Within PET-OMAD-S (machine-learned potential), hexagonal Se$_2$SrTa (space group P$\bar{6}$m2) is found to have a lowest optical phonon at the zone centre (negative if imaginary) of -49.34 cm⁻¹. orthorhombic HfO$_4$Ti (space group Pmmm) was studied in r2SCAN, where its calculated smallest direct gap equals 2.284 eV.